r²SCAN on HSE06 geometries run on alpha-quartz SiO2 (P3221), As on Si's site next to C on O's site, charge 0, spin 1/2, about C1 symmetry, nucleus: O with 1 Si at 1.61 Å and 1 As at 1.79 Å, 2.67 Å from the atom with the most spin (remark: in a test radical the isotropic part was over 25% off the all-electron value) finished: isotropic ¹⁷O hyperfine coupling a = -14.5 MHz, axial ¹⁷O hyperfine coupling b (A∥ = a + 2b) = -3.57 MHz
DD-PBE0 on HSE06 geometries run on monoclinic hafnium oxide, Sn substitutional on Hf, charge +1, spin 1/2, about C1 symmetry, nucleus: O with 2 Hf at 2.05 to 2.08 Å and 1 Sn at 2.10 Å, 2.71 Å from the atom with the most spin finished: isotropic ¹⁷O hyperfine coupling a = -4.21 MHz, axial ¹⁷O hyperfine coupling b (A∥ = a + 2b) = -7.55 MHz, quadrupole coupling eQVzz/h of ¹⁷O = -1.66 MHz, net spin on the atom (in its Voronoi cell) = 0.041 electrons